Simulation summary

Calculations on CoCuLuP₂ in #119 with PET-OMat-S (machine-learned potential) yield a V/N of 13.9 Å³/atom. With rSCAN, we obtain for Al₃IrTa₂ in #194 an average DOS within approximately ±0.4 eV of the Fermi level of 0.488 states/eV per atom.